optB88-vdW//rev-vdW-DF2 predicts that the reaction tmm* → CH2C(CH)CH2* + H* on Ru(10-15) (tmm: trimethylenemethane) (remark: not checked against measurements) has a reaction energy E_rxn, non-interacting separate adsorbates of -0.13 eV.
optB88-vdW//r2SCAN+rVV10 predicts that the reaction Hf(NMe2)4 → C8H23HfN4* + H* (by C-H scission; Hf(NMe2)4 = tetrakis(dimethylamido)hafnium) at a full inhibitor layer of (dimethylamino)trimethylsilane (bound by SiMe3(NMe2) → SiC5H14N* + ½ H2; 2.0 per nm²) on clean molybdenum (110) surface (slab cell with a surface area of 1.54 nm²) (remark: not checked against measurements; the inhibitors move aside, over an unknown barrier) has a ΔE, separated reactants → adsorbed products of 0.11 eV.